Calculated properties

1. cubic LiZrPtIn [F-43m, #216]: DFT (PBEsol) (remark: without LO-TO splitting) top zone-centre optical mode 373 cm^-1
2. Ti3Ir2NiAl3 [P-62m], +1.5% biaxial strain in the (0001) plane: r2SCAN meta-GGA (remark: without LO-TO splitting) top zone-centre optical mode 363 cm^-1